Computed values

compound	case	method	remark	ΔE$_{B}$(Bi 4f) relative to Bi_Ge (q = +1) [eV]	initial-state Bi 4f binding-energy shift with respect to the Bi_Ge defect with charge +1 [eV]	final-state screening term in ΔE$_{B}$(Bi 4f) relative to Bi_Ge(q = +1) [eV]
diamond-cubic Ge	substitutional bismuth impurity adjacent to a substitutional nitrogen impurity, at the measured lattice, charge 0, atom: Bi with 3 Ge at 2.69 to 2.70 Å and 1 N at 3.00 Å, part of the defect	r2SCAN ΔSCF	such values missed their lab check, which had only other elements; one k-point can split like atoms by about 0.3 eV; the frozen core may make Bi's shifts too large	-0.81	-0.82	0.01